Formula; Space group; Case; Method; Calculated min. direct gap [eV]
Nb1 O5 Ta1; P2/m; sheared by +0.75% between the [001] and [010] axes; DFT-r2SCAN; 2.272
Al3 La2 O9 Sc1; P3̄m1; -; r2SCAN+rVV10; 2.614
CdSb4Te7; P-3m1; -; r2SCAN+rVV10; 0.320
Lu1 Nb1 O4; Cmmm; -; HSE06@PBE; 4.329